Simulation summary

TeSeO<sub>4</sub> in C222<sub>1</sub>, orthorhombic was studied in HSEsol (remark: doubtful: it includes the strain energy of another functional's geometry), where its mixing energy relative to TeO<sub>2</sub> and SeO<sub>2</sub> in the P41212 structure equals 8.506 meV/atom.